First-principles data

Compound & Symmetry & System & Theory & Remark & Result \\
\hline
α-quartz SiO2 & P3221 & C on O's site next to C on O's site, charge -1, C1 symmetry, atom: the other of the defect's two C, with 1 C and 2 Si as neighbours & r²SCAN & - & on-site force constant (stiffest axis, with all other atoms held) 40.6 eV/Å²; on-site force constant (middle axis, with all other atoms held) 32.6 eV/Å²; on-site force constant (softest axis, with all other atoms held) 7.51 eV/Å² \\
m-ZrO₂ & - & vacancy–H complex (V_O–Hᵢ), charge +1, at a 3-fold site of O, C1 symmetry, atom: the defect's H, with 3 Zr and 2 O as neighbours & r²SCAN & the H fills the vacancy & on-site force constant (stiffest axis, with all other atoms held) 6.32 eV/Å²; on-site force constant (middle axis, with all other atoms held) 4.22 eV/Å²; on-site force constant (softest axis, with all other atoms held) 1.95 eV/Å²; harmonic zero-point energy with H less that with D 56 meV \\
β-Si3N4 & P63/m & C on N's site, charge +1, C3 symmetry, atom: the defect's C, with 1 N and 3 Si as neighbours & r²SCAN & - & on-site force constant (stiffest axis, with all other atoms held) 29.0 eV/Å²; on-site force constant (middle axis, with all other atoms held) 29.0 eV/Å²; on-site force constant (softest axis, with all other atoms held) 12.3 eV/Å² \\
4H-SiC & P63mc & Al on Si's site next to C on Si's site, 4H polytype, charge -1, C1 symmetry, atom: the defect's C, with 4 C as neighbours & r²SCAN & - & on-site force constant (stiffest axis, with all other atoms held) 23.1 eV/Å²; on-site force constant (middle axis, with all other atoms held) 20.3 eV/Å²; on-site force constant (softest axis, with all other atoms held) 19.9 eV/Å² \\
monoclinic HfO2 & P21/c & In on Hf's site next to N on O's site, charge +4, at a 3-fold site of O, C1 symmetry, atom: the defect's N, with 2 O and 2 Hf as neighbours & r²SCAN & the structure may be metastable in r2SCAN & on-site force constant (stiffest axis, with all other atoms held) 57.2 eV/Å²; on-site force constant (middle axis, with all other atoms held) 47.8 eV/Å²; on-site force constant (softest axis, with all other atoms held) 11.0 eV/Å² \\